Calculations on an isolated In atom adsorbed at the B-type ledge of Pt(111) (triangular microfacet geometry) with r²SCAN+rVV10 (remark: this method missed its lab check on barriers; the slab's magnetism may be an artefact) yield a terrace hopping barrier, upper terrace of 0.120 eV, a step-edge diffusion barrier (hopping along the step's foot) of 0.277 eV, a step-descent barrier by hopping, from the upper step edge of 0.259 eV, a saddle-point energy for hopping down the step relative to the terrace-diffusion saddle point of 0.217 eV, a downhill exchange barrier at the step, from the upper edge of 0.764 eV and an E_ES (exchange), descent saddle relative to terrace saddle of 0.722 eV. With r²SCAN+rVV10, we obtain for a lone In adatom at a square-microfaceted A step on Rh(111) (remark: this method missed its lab check on barriers; the slab's magnetism may be an artefact) a terrace hopping barrier, upper terrace of 0.079 eV, a step-edge diffusion barrier (hopping along the step's foot) of 0.371 eV, a step-descent barrier by hopping, from the upper step edge of 0.304 eV, a saddle-point energy for hopping down the step relative to the terrace-diffusion saddle point of 0.290 eV, a downhill exchange barrier at the step, from the upper edge of 0.812 eV and an E_ES (exchange), descent saddle relative to terrace saddle of 0.797 eV. Calculations on a lone Zn adatom at a square-microfaceted A step on Al(111) with r²SCAN+rVV10 (remark: this method missed its lab check on barriers) yield a terrace hopping barrier, upper terrace of 0.042 eV, a step-edge diffusion barrier (hopping along the step's foot) of 0.389 eV, a step-descent barrier by hopping, from the upper step edge of 0.154 eV, a saddle-point energy for hopping down the step relative to the terrace-diffusion saddle point of 0.077 eV, a downhill exchange barrier at the step, from the upper edge of 0.011 eV and an E_ES (exchange), descent saddle relative to terrace saddle of -0.066 eV. Calculations on an isolated Hf atom adsorbed at the B-type ledge of Au(111) (triangular microfacet geometry) with RPBE (remark: the same calculation in r2SCAN+rVV10 missed its lab check on barriers; it may sink or react before it hops) yield a terrace hopping barrier, upper terrace of 0.073 eV. With r²SCAN+rVV10, we obtain for an Ag monomer at a close-packed step on Ta(110) (remark: this method missed its lab check on barriers; the program warned about an electronic state; the slab's magnetism may be an artefact) a terrace hopping barrier, upper terrace of 0.299 eV, a step-descent barrier by hopping, from the upper step edge of 0.553 eV and a saddle-point energy for hopping down the step relative to the terrace-diffusion saddle point of 0.441 eV. Calculations on an isolated Rh atom adsorbed at the B-type ledge of Ag(111) (triangular microfacet geometry) with RPBE (remark: the same calculation in r2SCAN+rVV10 missed its lab check on barriers; the adatom is metastable, as it's lower once it enters or rearranges the surface) yield a terrace hopping barrier, upper terrace of 0.065 eV, a step-edge diffusion barrier (hopping along the step's foot) of 0.381 eV, a step-descent barrier by hopping, from the upper step edge of 0.635 eV, a saddle-point energy for hopping down the step relative to the terrace-diffusion saddle point of 0.505 eV, a downhill exchange barrier at the step, from the upper edge of 0.004 eV and an E_ES (exchange), descent saddle relative to terrace saddle of -0.126 eV.